With r2SCAN+rVV10, we obtain for Si2Te [Cmcm] a volume of 26 Å³ per atom.

Calculations on V_Se in spinel Y2MgSe4 with r2SCAN+rVV10 with HSE06 band edges (remark: further charges may be stable) yield an emission width at 300 K (hole capture at charge +1) of 0.49 eV.

Calculations on the (110) surface of CdZnTe2 [I-42d] (ending in Te over CdZn, from the bulk band edges) with r2SCAN+rVV10 yield an ionization potential of 5.4 eV.

Calculations on N_O in La2YRhO6 [P2_1/c] (at (0.37, 0.21, 0.06) on a 4e lattice site) with r2SCAN with HSE06 band edges yield a transition level above valence band (0/-1) of 1.58 eV and a transition level below conduction band (0/-1) of 2.05 eV.

With r2SCAN, we obtain for the (001) surface of CaYAu2Ga4 [Amm2] (ending in Au over 2 Ga and Y) a work function of 4.4 eV.

Calculations on a (001) slab of CoGa2Se4 [I-4] (terminated by half a layer of Ga, with 2 Se beneath) with r2SCAN yield an outer atoms move out from slab middle (Ga) of -1.47 Å.

With r2SCAN, we obtain for the (001) surface of LuTa3O9 [P21/m] (ending in 2 O over Lu) a calculated gap at face of 3.43 eV.

With r2SCAN with HSE06 band edges, we obtain for N on O's site in Ba2Y2O5 [C2/m] (site 4i at 0.34 0 0.62) an emission width at 300 K (electron capture at charge 0) of 0.59 eV.

With r2SCAN+U, we obtain for a (101) slab of Rb2CrF5 [Pnma] (Rb-terminated, with 2 F beneath, from the bulk band edges) an electron affinity of 1.6 eV.

Calculations on Mg vacancy in La2MgGeO6 [R-3] (in the growth that favours it most) with r2SCAN with HSE06 band edges (remark: further charges may be stable) yield a formation energy with Fermi level at valence band top (charge +4) of 0.79 eV, a formation energy with Fermi level at valence band top (charge +3) of 1.45 eV, a formation energy with Fermi level at valence band top (charge +2) of 1.82 eV, a formation energy with Fermi level at valence band top (charge +1) of 2.89 eV, a formation energy with Fermi level at valence band top (charge 0) of 4.04 eV and a formation energy with Fermi level at valence band top (charge -2) of 6.04 eV.

Calculations on Nb_i in wolframite-type scandium orthoniobate [P2/c] with HSE06 (remark: further charges may be stable) yield a transition level above valence band (+5/+3) of 2.83 eV, a transition level below conduction band (+5/+3) of 2.38 eV, a transition level above valence band (+3/+2) of 3.33 eV, a transition level below conduction band (+3/+2) of 1.87 eV, a transition level above valence band (+2/+1) of 3.48 eV and a transition level below conduction band (+2/+1) of 1.73 eV.

Calculations on Ni_C in zinc-blende carborundum (under the most favorable growth conditions for the defect) with r2SCAN with HSE06 band edges yield a formation energy with Fermi level at valence band top (charge +2) of 1.80 eV, a formation energy with Fermi level at valence band top (charge 0) of 5.50 eV and a formation energy with Fermi level at valence band top (charge -1) of 8.25 eV.

Calculations on the (0001) surface of Mn2TiO6 [P-31m] (ending in half a plane of Ti over 3 O) with r2SCAN+U yield an outer atoms move out from slab middle (Ti) of -1.51 Å.

Calculations on Li_Hg in ordered Hg0.25Zn0.75Te [Pmn2_1] with r2SCAN+rVV10 with HSE06 band edges yield a transition level above valence band (0/-1) of 0.05 eV and a transition level below conduction band (0/-1) of 1.59 eV.

With r2SCAN, we obtain for the (100) surface of perovskite YGaO3 [Pnma] (ending in 2 O over Y) a surface energy of 1.4 J/m².

Calculations on a random substitutional alloy of CaV0.5Sc1.5O4 [P2_1/c] with r2SCAN+U yield a mixing energy of 8.2 meV/atom, an interaction parameter of 0.154 eV per shared site, a density of 4.08 g/cm³ and a volume above Vegard's law of 0.1 %.

With r2SCAN, we obtain for a single manganese impurity atom in SrCo2Al9 [P6/mmm] (remark: it replaces Co) a heat of solution at saturation of 0.55 eV, a change of volume of 3.6 Å³ per solute atom and a solute moment of 1.4 μB.

With r2SCAN, we obtain for a (100) slab of Ti3CO3 [P2_1/m] (TiO2-terminated, with Ti beneath) a tensile surface stress averaged over directions of -0.7 N/m.

Calculations on Al_Si in AgCuHgSiS4 [I-4] (under the most favorable growth conditions for the defect) with r2SCAN with HSE06 band edges yield a formation energy with Fermi level in mid gap of 0.57 eV.

With r2SCAN, we obtain for the Ga_Pd–Pd_Ga double antisite in Sc4Pd3Ga [R-3m] (charge: 0) an energy to exchange two nearby atoms of 0.05 eV.

Calculations on dilute La_Sc in Sc5S6 [C2/m] with r2SCAN (remark: with a chemical potential of -2.12 eV for the replaced atom) yield a heat of solution from its element of -1.79 eV.

Calculations on a (101) slab of Pt3Sb [I4/mmm] (Pt-terminated, with Sb beneath) with r2SCAN yield a work function of 4.8 eV.

With HSE06, we obtain for the (101) surface of MgBeSi2P4 [I-4] (ending in half a plane of Mg over P and Si, from the bulk band edges) an electron affinity of 3.8 eV.

Calculations on C_P in CoSb2-type rhodium diphosphide (4e (0.17, 0.12, 0.81), under optimal growth conditions for forming this defect) with r2SCAN with HSE06 band edges yield a formation energy with Fermi level in mid gap of 2.94 eV.